DFT results

At the DFT-PBE level, a tetragonal Al2 Ni1 Ru1(110) slab (space group #123) (d$_{slab}$ = 8.4 Å) shows an electronic DOS in a window of about ±0.2 eV centered on the Fermi energy of 0.542 states/eV per atom.
At the DFT-PBE level, a germanium-for-tin substitution ($\mathrm{Ge_{Sn}}$) in tetragonal Mg2 N4 Si1 Sn1 (space group #82) (sublattice concentration 1/4) shows a calculated max. energy gap near E$_F$ of 2.376 eV and a calculated energy gap between occupied and unoccupied states of 2.376 eV.